Computed values

SnNbTe2 (space group P-6m2); r²SCAN+rVV10; interband ε2 (3 eV) 11; interband ε2 (5 eV) 9.7
Co6MoV (space group P4/mmm, tetragonal); r2SCAN; interband ε2 (3 eV) 32; interband ε2 (5 eV) 6.3
Y5Pd4Ge6 (space group Immm); r2SCAN; resistivity times mean free path along worst axis 69.0 ×10⁻¹⁶ Ω m²
Ni5Ca2C3 (space group P4/mbm, tetragonal); r2SCAN; unscreened plasma energy of free electrons 3.04 eV; least unscreened plasma energy over polarisations 2.97 eV; lowest plasmon 12.18 eV; plasmonic quality −ε1/ε2 at 633 nm 0.42; sunlight absorbed by an opaque piece 46 %; daylight through a 10 nm film 38 %
Y5AgSe4 (space group C2/m); r2SCAN; shear modulus 39.3 GPa; Young's modulus 100 GPa; Poisson ratio 0.27; density 5.88 g/cm³; hydrostatic bulk modulus 73.7 GPa; universal anisotropy index 1.4
Ca3Ni7Ag2 (space group R-3m); r2SCAN; energy of formation -0.07 eV/atom
MnBiBa2O6 (space group Fm-3m, cubic); r²SCAN+U; unscreened plasma energy of free electrons 2.13 eV; sunlight absorbed by an opaque piece 69 %; daylight through a 10 nm film 55 %; mean interband ε2 from 800 to 2500 nm 9.2
InAg2GdO4 (space group P-3m1, trigonal); r2SCAN; calculated band gap 1.10 eV